Task: estimate the ωB97X-D3(BJ) result for the transition state for conversion of RuOF4 and HBr into RuOBrF3 and HF by homogeneous vapor-phase protonolysis (singlet reaction channel).
Answer: incipient H–F bond distance 1.46 Å and Mayer bond index for the forming H-F bond 0.16